Computed values

[DFT (r2SCAN)] cesium tetrafluoroargentate(III) (CsAgF4) [I4/mcm]: energy to give off F2 = 2.34 eV per molecule, mass that the first step gives off as F2 = 6.0 %
[DFT (r2SCAN)] CuAsF7 [Imma]: energy to give off F2 = 4.58 eV per molecule, mass that the first step gives off as F2 = 14.0 %
[r²SCAN+rVV10] PbAlF7 [Cmme] (remark: the crystal is unstable): energy to give off F2 = 1.62 eV per molecule
[DFT (r2SCAN)] CaAuF7 [Imma]: energy to give off F2 = 1.02 eV per molecule, mass that the first step gives off as F2 = 10.3 %
[DFT (r2SCAN)] CrNaF6 [R-3], species: F2, floor: F2 1.2: energy to give off F2 = 1.74 eV per molecule, mass that the first step gives off as F2 = 10.1 %
[r²SCAN+U] CoNa2F6 [P21/c]: energy to give off F2 = 1.37 eV per molecule, mass that the first step gives off as F2 = 8.7 %
[DFT (r2SCAN)] AgNaF4 [I4/mcm]: energy to give off F2 = 2.78 eV per molecule, mass that the first step gives off as F2 = 9.2 %
[DFT (r2SCAN)] Rb2KAgF6 [P21/c]: energy to give off F2 = 2.99 eV per molecule, mass that the first step gives off as F2 = 4.4 %